Computed values

formula & functional & remark & Ru-Cl distance (reacting bond in the first reactant) [Å] & Ru-Cl Mayer bond order (reacting bond in the first reactant) & Hirshfeld charge on the Ru in the first reactant [e] \\
\hline
gas-phase ligand exchange between RuHCl$_{3}$ and BH$_{3}$ to form RuH$_{2}$Cl$_{2}$ and BH$_{2}$Cl & ωB97X-D3(BJ) & a ground state's spin is unsure & 2.16 & 1.07 & 0.44 \\